First-principles data

[PET-OMat-S (machine-learned potential)] orthorhombic Sc4PAsBi2 (No. 74): mean atomic volume = 23.4 A^3/atom
[GGA-PBEsol] Cs4Au4I7Br5 (Cmm2): mean atomic volume = 37.1 A^3/atom
[PET-OMat-S (machine-learned potential)] tetragonal Mn5Fe3Co4Sn2Si2 (No. 121): mean atomic volume = 12.2 A^3/atom
[LDA] CsRbLi2Br4 (Imm2): mean atomic volume = 29.8 A^3/atom
[HSE] TaSi (Pnma): mean atomic volume = 15.1 A^3/atom
[PET-OMat-S (machine-learned potential)] tetragonal ScRhCoSi2 (No. 119): mean atomic volume = 14.7 A^3/atom
[PET-OMat-S (machine-learned potential)] orthorhombic Pd3In (No. 59): mean atomic volume = 16.5 A^3/atom
[GGA-PBEsol] tetragonal Y2SnS (No. 141): mean atomic volume = 24.8 A^3/atom
[GGA-PBEsol] orthorhombic Sc2Pd2Ge3 (No. 63): mean atomic volume = 17.2 A^3/atom
[r²SCAN] tetragonal La4InSnGe4 (No. 83): mean atomic volume = 26.5 A^3/atom
[GGA-PBEsol] rhombohedral Ba2SrRu3O9 (No. 166): mean atomic volume = 13.1 A^3/atom
[r²SCAN+rVV10] Sc2BiO (P4/nmm): mean atomic volume = 18.5 A^3/atom